Computed values

With ωB97M-V//ωB97X-D3(BJ), we obtain for the gas-phase dissociative electron attachment e⁻ + CoH → Co⁻ + H (remark: not checked against measurements; the double hybrid and the other functionals disagree) a 0 K thermochemical threshold energy of 1.83 eV.
With B2GP-PLYP-D3(BJ)//ωB97X-D3(BJ), we obtain for the gas-phase dissociative electron attachment e⁻ + GeF4(PMe3) → GeF4⁻ + PMe3 (remark: not checked against measurements) a 0 K thermochemical threshold energy of -0.49 eV.
Calculations on the gas-phase dissociative ionization e⁻ + GaEt3 → GaEt2 + C2H5⁺ + 2 e⁻ with ωB97M-V//ωB97X-D3(BJ) (remark: not checked against measurements) yield a 0 K thermochemical threshold energy of 10.99 eV.
With PBE0-D3(BJ)//ωB97X-D3(BJ), we obtain for the gas-phase dissociative ionization e⁻ + TaEtCl → TaCl⁺ + C2H5 + 2 e⁻ (remark: not checked against measurements; a ground state's spin is unsure) a 0 K thermochemical threshold energy of 10.52 eV.
With ωB97M-V//ωB97X-D3(BJ), we obtain for e + IrO(OH) → O + Ir(OH)+ + 2e (dissociative ionization, gas phase) (remark: not checked against measurements; unsure, as CCSD(T) disagrees) a 0 K thermochemical threshold energy of 14.26 eV.
With CCSD(T)//ωB97X-D3(BJ), we obtain for the gas-phase DI process GeH2(NH3) + e⁻ → NH3 + [GeH2]⁺ (loosely bound adduct of its fragments) + 2 e⁻ (remark: not checked against measurements) a 0 K thermochemical threshold energy of 9.76 eV.
Calculations on the gas-phase dissociative electron attachment e⁻ + As(tBu)Cl2 → As(tBu)Cl + Cl⁻ with PBE0-D3(BJ)//ωB97X-D3(BJ) (remark: not checked against measurements) yield a 0 K thermochemical threshold energy of -0.17 eV.
Calculations on the gas-phase electron-impact dissociative ionization InOF + e⁻ → InO⁺ (weakly bound complex) + F + 2e⁻ with PBE0-D3(BJ)//ωB97X-D3(BJ) (remark: not checked against measurements) yield a 0 K thermochemical threshold energy of 12.70 eV.